Simulation summary

Crystal, System, Functional, Remark, Result
Ta diffusion along the coincidence interface of Mo(110) with β-Si3N4(0001), "matched at 15:2 surface cells, rotated by 19.5°, Si3N4 strained by 3.6% and 1.5%", r²SCAN, this method missed its lab check; an idealized interface, migration barrier of the pair of substitutional Ta and a vacancy on Mo sites (along [-111]) 3.28 eV; migration barrier of the pair of substitutional Ta and a vacancy on Mo sites (along [1-12]) 3.28 eV; migration barrier of the Ta interstitial or interstitialcy (along [-111]) 4.97 eV; migration barrier of the Ta interstitial or interstitialcy (along [1-12]) 4.69 eV
Ta GB diffusion in bcc Mo (along the Σ3(112)[1-10] STGB), -, RPBE, the same calculation in r2SCAN missed its lab check, migration barrier of the pair of substitutional Ta and a vacancy on Mo sites (along [1-10]) 1.32 eV; migration barrier of the pair of substitutional Ta and a vacancy on Mo sites (along [11-1]) 1.20 eV